formula; space group; system; method; substitutional energy [eV]
Ga2AlAsSb2; P2; P substituting for Sb (site 3 of 3), 1 in 8; DFT (PBEsol); -0.50